Ga6Ir2CeLa (Amm2, orthorhombic), (001)-plane biaxial strain: -1% / DFT-HSE06 / cell volume per atom: 19.3 Å^3/atom
BaSrIn4S4Se4 (C222), at 4 GPa / DFT-HSE06 / lattice parameter a: 6.566 Å / b-axis length: 10.54 Å / lattice parameter c: 10.63 Å / mass density: 5.091 g cm⁻³ / mean nearest-neighbour (NN) spacing: 2.563 Å / average nearest-neighbor distance at the 4-coordinate In site: 2.527 Å
AlYOSe2 (P4/nmm, tetragonal) / TPSS / direction-averaged hole mass m_h (harmonic mean): 0.443 m0
CuAgLi (Imm2, orthorhombic) / DFT-HSE06 (remark: doubtful) / average Fermi velocity: 10.82 10⁵ m/s